Computed values

HfZrO4 (Pc), aluminum–yttrium defect pair (Al_Hf–Y_Hf), polar orthorhombic phase, Hf and Zr in alternate (001) planes, charge -1, spin 1/2, about C1 symmetry, nucleus: Zr with 7 O at 2.06 to 2.33 Å, 3.62 Å from the atom with the most spin | PBEsol on HSE06 geometries (remark: this charge is never the stable one; the isotropic part is numerically unsure by about 3 MHz; the isotropic part lacks core polarization) | a_iso(⁹¹Zr) 2.64 MHz
monoclinic ZrO2 (P21/c), Ga on Zr's site next to Ge on Zr's site, charge 0, spin 1/2, about C1 symmetry, nucleus: Zr with 7 O at 2.04 to 2.37 Å, 4.83 Å from the atom with the most spin | r2SCAN on HSE06 geometries (remark: a lower, rearranged state exists; the isotropic part is numerically unsure by about 3 MHz; the isotropic part lacks core polarization; in a test radical the isotropic part was over 25% off the all-electron value) | a_iso(⁹¹Zr) -1.24 MHz